DFT results

Formula	Symmetry	Case	Theory	Result
Ta2SiC	P63/mmc	(0001) surface	RPA, on RPBE's structures	adsorption energy of CO in the RPA -1.93 eV
(0001) hexagonal CuPt$_{3}$Y$_{2}$ surface	P6$_{3}$/mmc	-	RPA, on RPBE's structures	adsorption energy of CO in the RPA -0.92 eV
(001) orthorhombic Ga$_{3}$Cu$_{2}$Ho$_{3}$ surface	Cmcm	-	RPA, on RPBE's structures	adsorption energy of CO in the RPA -2.31 eV
Ti3TaN4	Pm-3m	(100) surface	RPA, on RPBE's structures	adsorption energy of CO in the RPA -0.81 eV
(01$\bar{1}$2) rhombohedral Zr$_{3}$N$_{2}$ surface	R$\bar{3}$c	-	RPA, on RPBE's structures	adsorption energy of CO in the RPA -1.81 eV
(10$\bar{1}$0) hexagonal ReHfSi surface	P$\bar{6}$2m	-	RPA, on RPBE's structures	adsorption energy of CO in the RPA -2.52 eV
(11$\bar{2}$0) hexagonal BeZrSi surface	P6$_{3}$/mmc	-	RPA, on RPBE's structures	adsorption energy of CO in the RPA -1.08 eV
Zr3AlC	Cmcm	(001) surface	RPA, on RPBE's structures	adsorption energy of CO in the RPA -2.39 eV
(113) orthorhombic GaTi$_{2}$Si$_{3}$ surface	Amm2	-	RPA, on RPBE's structures	adsorption energy of CO in the RPA -1.02 eV
(001) orthorhombic Rh$_{3}$TiZr$_{2}$ surface	Immm	-	RPA, on RPBE's structures	adsorption energy of CO in the RPA -0.93 eV
NbZn5	P4/mmm	(001) surface, sites: 2	RPA, on RPBE's structures	adsorption energy of CO in the RPA -0.25 eV
(110) tetragonal PbLa$_{2}$Te surface	P4/mmm	sites: 2	the study of adsorption in the RPA (on RPBE's orbitals and r2SCAN+rVV10's structures)	adsorption energy of CO in the RPA -0.36 eV; energy of CO on one atom less that at its best other site, in the RPA -0.20 eV
(001) orthorhombic AlNb$_{3}$C surface	Cmcm	-	RPA, on RPBE's structures	adsorption energy of CO in the RPA -2.52 eV
(0001) rhombohedral RhSr$_{2}$Li surface	R3m	-	RPA, on RPBE's structures	adsorption energy of CO in the RPA -1.22 eV
Nb4ZnSi	P4/mcc	(100) surface	RPA, on RPBE's structures	adsorption energy of CO in the RPA -2.88 eV
(101) tetragonal ZnNi surface	-	-	RPA, on RPBE's structures	adsorption energy of CO in the RPA -1.23 eV
(0001) rhombohedral Hf$_{5}$Ga$_{2}$N$_{3}$ surface	R$\bar{3}$m	-	RPA, on RPBE's structures	adsorption energy of CO in the RPA -2.26 eV
Ru (elemental ruthenium)	-	(0001) face, sites: 2	RPA, on RPBE's structures	adsorption energy of CO in the RPA -1.54 eV
Ti3Nb2C4	C2/m	(31-2) surface	RPA, on RPBE's structures	adsorption energy of CO in the RPA -2.26 eV
Pt3GaB	R32	(0001) surface	RPA, on RPBE's structures	adsorption energy of CO in the RPA -0.59 eV
Hf2CoPd	C2/m	(001) surface	RPA, on RPBE's structures	adsorption energy of CO in the RPA -2.85 eV
trigonal Ta$_{2}$N (tantalum heminitride)	P$\bar{3}$1m	(10$\bar{1}$1) face	RPA, on RPBE's structures	adsorption energy of CO in the RPA -3.30 eV